Simulation summary

Calculations on orthorhombic RbCaZrF7 (Cmcm, orthorhombic) with DFT-r2SCAN yield a splitting of the top two valence bands of 0.00 eV. Calculations on orthorhombic Rb6H4Se (Cmcm, orthorhombic) with r²SCAN+rVV10 yield a splitting of the top two valence bands of 0.00 eV. With DFT-r2SCAN, we obtain for monoclinic Ag2GeS3 (P2_1/c, monoclinic) a splitting of the top two valence bands of 0.00 eV. Calculations on cubic Fr2RbYBr6 (Fm-3m, cubic) with r²SCAN+rVV10 yield a splitting of the top two valence bands of 0.00 eV. With r²SCAN+rVV10, we obtain for orthorhombic Sr2ZnAsP (Cmc2_1, orthorhombic) a splitting of the top two valence bands of 0.18 eV. Calculations on Rb3Li2F5 (I4/mmm) with DFT-r2SCAN yield a splitting of the top two valence bands of 0.00 eV. With DFT-r2SCAN, we obtain for orthorhombic SrYCuSe3 (Pnma, orthorhombic) a splitting of the top two valence bands of 0.00 eV. Calculations on Rb2PrTmS4 (P2/m) with r²SCAN+rVV10 yield a splitting of the top two valence bands of 0.00 eV. With DFT-r2SCAN, we obtain for hexagonal ScHTe (P-6m2, hexagonal) a splitting of the top two valence bands of 0.63 eV. Calculations on In4SeS5 (Pmmn) with r²SCAN+rVV10 yield a splitting of the top two valence bands of 0.04 eV. Calculations on monoclinic SrAgTaS4 (P2_1/m, monoclinic) with r²SCAN+rVV10 yield a splitting of the top two valence bands of 0.01 eV. Calculations on triclinic C22H25NO5S (P1, triclinic) with r²SCAN+rVV10 yield a splitting of the top two valence bands of 0.23 eV. With DFT-r2SCAN, we obtain for monoclinic LaTa3O9 (C2/m, monoclinic) a splitting of the top two valence bands of 0.05 eV. With DFT-r2SCAN, we obtain for cubic K2NaYF6 (Fm-3m, cubic) a splitting of the top two valence bands of 0.00 eV. Calculations on triclinic C17H13ClN2O (P-1, triclinic) with r²SCAN+rVV10 yield a splitting of the top two valence bands of 0.13 eV. With DFT-r2SCAN, we obtain for ZnSeF (C2) a splitting of the top two valence bands of 0.08 eV.